Be2CdS2Se (Imm2), uniaxially strained by +1.6% along [100], zero transverse strain; DD-r2SCANH; calculated smallest direct gap 3.380 eV
ordered BeS0.5Se0.5 (P-4m2); DFT (LDA); calculated smallest direct gap 2.486 eV
WPbBaO6 (P312); r2SCAN+rVV10; calculated smallest direct gap 1.808 eV
BiYO4 (C2/c); DFT (PBEsol); calculated smallest direct gap 0.849 eV